{"formula": "Mo2SSe7Sn2", "sg": "No. 6", "xc": "revPBE", "remark": "doubtful: it includes the strain energy of another functional's geometry", "ΔE_mix vs. P21/m SnMoSe4 and P21/m SnMoS4 [meV atom⁻¹]": 17.86}